Simulation summary

ordered PbZr<sub>0.5</sub>Ti<sub>0.5</sub>O<sub>3</sub> (space group R3m, no. 160), interstitial tungsten by DD-RSH-CAM (remark: a lower state may be missing; spin-orbit coupling matters here, and is left out; less sure for a partly filled d or f shell; this method missed its lab check) -> transition level (+/2-) above E<sub>v</sub> 3.49 eV, transition level (+/2-) below E<sub>c</sub> 0.90 eV
cubic diamond (carbon), nickel substitutional, net spin 3 μB at charge -1 and 2 μB at charge -2 by hybrid DFT (HSE06) -> double acceptor level (-/2-) above E<sub>v</sub> 4.68 eV, double acceptor level (-/2-) below E<sub>c</sub> 0.61 eV